First-principles data

Task: estimate the HSE result for a pair made of interstitial H and B on the N site in hexagonal boron nitride (at the measured lattice, charge 0, spin 1/2, about Cs symmetry, nucleus: B with 1 H at 1.38 Å, 2 N at 1.43 Å and 1 B at 1.69 Å, 1.69 Å from the atom with the most spin) (remark: in a test radical the isotropic part was over 25% off the all-electron value).
Answer: principal ¹¹B hyperfine value (smallest in size) 101 MHz, principal ¹¹B hyperfine value (middle in size) 101 MHz, principal ¹¹B hyperfine value (largest in size) 162 MHz and core-polarization part of the isotropic ¹¹B hyperfine coupling -19.6 MHz